Calculated properties

When ordered In0.5Al0.5As0.5Sb0.25P0.25 (P1) (P1 ordering, 67% unlike pairs) is calculated with PBEsol (remark: doubtful: it includes the strain energy of another functional's geometry), the energy difference ΔE with respect to the Pm ordered configuration is -6.645 meV atom⁻¹.

When famatinite Cu3SbS4 (I-42m) (+1% biaxial strain in the (001) plane) is calculated with PBEsol, the D(E) averaged from about 0.2 eV below to about 0.2 eV above E_F is 0.263 states/eV per atom, the strain energy per atom is 0.880 meV atom⁻¹ and the average in-plane normal stress (+ tensile, − compressive) is 0.774 GPa.

When ordered AlP0.5As0.5 (R3m) (under biaxial strain of +1.2% in the (0001) plane) is calculated with GFN1-xTB (tight binding), the volume is 21.8 Å^3/atom.

We ran LDA on ordered Hg0.5Zn0.5S (P6_3mc) (remark: doubtful: it includes the strain energy of another functional's geometry) and found that its E_f is -0.52 eV/atom.

We ran PBE on Sn2NbS5Se (P3m1) and found that its D(E) averaged from about 0.2 eV below to about 0.2 eV above E_F is 0.288 states/eV per atom.

We ran PBEsol on HfSn2SiO8 (P2) and found that its volume is 10.9 Å^3/atom.

We ran GFN1-xTB (tight binding) on In5ScN6 (Cm) (remark: without LO-TO splitting) and found that its highest phonon wavenumber at q = 0 (without LO–TO splitting) is 611 1/cm.

We ran PBE on ordered Ba0.5Sr0.5HfO3 (P4/mmm) (pressurized to 3 GPa) and found that its a-axis lattice constant is 4.149 angstrom, its length of lattice vector c is 8.298 angstrom, its ρ is 7.879 g/cc, its mean nearest-neighbour distance is 2.237 angstrom and its ⟨d⟩ from the Hf site to its 6 NNs is 2.075 angstrom.

We ran PBEsol on Hf3Si3N8 (R3) (uniaxial [1-100] strain of +0.5%) and found that its length of lattice vector c is 6.663 angstrom, its ρ is 7.554 g/cc, its mean nearest-neighbour distance is 1.803 angstrom, its shortest Hf–neighbor distance in the first coordination shell is 1.963 angstrom, its maximum first-shell Hf–neighbour separation r_max is 2.198 angstrom and its average transverse strain is -0.149 %.

We ran PBE on YScIn2N4 (I4/mmm) and found that its volume is 13.2 Å^3/atom.

We ran PBE on NiFeB2 (Imma) (under biaxial strain of +3% in the (001) plane) and found that its computed E_g is 0.00 eV.

We ran WC on RuPdSi (P-62m) and found that its magnetic moment is 0.09 μ_B/atom.

We ran PBE+D3 on Ag2CuSn (Pmn21) (-1.5% biaxial strain in the (001) plane) and found that its D(E) averaged from about 0.2 eV below to about 0.2 eV above E_F is 0.266 states/eV per atom.

When ordered In0.5Ga0.5S0.25Se0.75 (P3m1) is calculated with HSE06@PBE, the computed min. direct gap is 1.234 eV.

We ran LDA on ordered CuS0.5Se0.5 (P3m1) (under biaxial strain of -1% in the (0001) plane) and found that its computed E_g is 0.00 eV.

When cubic perovskite NiKF3 ((001) plane strained biaxially by +3%, remaining dimensions unchanged) is calculated with r2SCAN, the computed E_g is 3.14 eV. Measurements on unstrained NiKF3 (cubic perovskite, Pm-3m) find a band gap of 6.2 eV (approximate value).

When AlB3N4 (Pmm2) (pressurized to 1 GPa) is calculated with rev-vdW-DF2, the computed min. direct gap is 3.051 eV.

When CrLaKO3 (C2) (under biaxial strain of +0.8% in the (001) plane) is calculated with CHGNet 0.3.0 (machine-learned potential), the strain energy per atom is 0.857 meV atom⁻¹ and the average in-plane normal stress (+ tensile, − compressive) is 1.189 GPa.

We ran PBE+D3 on ordered ZnGe0.5Si0.5N2 (P2_1) (uniaxial [100] strain of -2%) and found that its computed min. direct gap is 2.576 eV.

We ran PBE+D3(BJ) on GaS (R-3m) (uniaxial [1-100] strain of -3%, laterally clamped) and found that its mean nearest-neighbour distance is 2.333 angstrom, its shortest S–neighbor distance in the first coordination shell is 2.333 angstrom and its maximum first-shell S–neighbour separation r_max is 2.347 angstrom.

We ran PBE on Al2Sc4GaN7 (I4mm) (under biaxial strain of +2.25% in the (110) plane) and found that its hole eff. mass (directional harmonic avg.) is 0.365 m₀, its strain energy per atom is 12.17 meV atom⁻¹ and its average in-plane normal stress (+ tensile, − compressive) is 7.931 GPa.

When AlGaNAs (Cm) (Cm ordering, 50% unlike pairs) is calculated with PBEsol, the ρ is 4.826 g/cc, the mean nearest-neighbour distance is 2.066 angstrom, the a-axis lattice constant is 11.59 angstrom, the length of lattice vector b is 7.116 angstrom, the length of lattice vector c is 8.451 angstrom and the interaxial angle β in the conventional cell is 132.8 °.

When Ga3PAs2 (Imm2) is calculated with TPSS, the electron band mass is 0.05 m₀.

When A-type Y2O3 (P-3m1) is calculated with HSEsol, the computed min. direct gap is 6.076 eV. As measured, Y2O3 (Ia-3) has a band gap of 5.6 eV (approximate value).